First-principles data

Formula, Symmetry, Case, Functional, Remark, Result
O, Cmme, -, rVV10, doubtful: it relaxed to a cell whose proportions differ from the given one's by over 8%, electron effective mass m* 0.53 m_0
Li₂CaPbCl₆, R3, +1.5% [0001] uniaxial strain, r2SCAN-L, -, electron effective mass m* 1.23 m_0
1T''-VTe2, C2/m, -1% biaxial strain in the (010) plane, r2SCAN+D3(BJ), -, cell volume per atom 23.9 Å^3/atom
C₇H₅NO₅, P-1, -, N12, -, calculated band gap 2.51 eV
VCrPt₆, P4/mmm, (001) plane strained biaxially by -0.75%, HSE06, -, calculated band gap 0.00 eV
GaAl2As3, P3m1, -, PBEsol, -, C33 149.6 GPa; C44 31.66 GPa; Poisson's ratio from the Hill-averaged bulk and shear moduli 0.270; estimated Vickers hardness (empirical correlation) 5.897 GPa; longitudinal acoustic velocity (polycrystalline average) 5.435 km/s; polycrystalline shear wave velocity 3.051 km/s
ScCo2Ga4, R-3m, on the lattice of ScIr2Ga4, optB88-vdW, -, average DOS within approximately ±0.2 eV of the Fermi level 0.719 states/eV per atom
HfZrPt₁₂In₂, I4/mmm, -, PET-MAD-S 1.6 (machine-learned potential), -, cell volume per atom 16.2 Å^3/atom
Sn₃PtS₂Se₆, P2/m, -, HSE06+D3, -, cell volume per atom 24.6 Å^3/atom
CdZn₄S₂Se₃, Imm2, "ε_biax = -3% in the (100) plane, all other strains zero", PBEsol+D3(BJ), -, calculated min. direct gap 1.714 eV
Ni₃Ir, Immm, -, MACE-MPA-0 (machine-learned potential), -, heat of formation 0.12 eV/atom
Zr₂SnSSe₅, Cm, "ε_biax = +1.6% in the (001) plane, all other strains zero", r2SCANh, -, calculated band gap 0.61 eV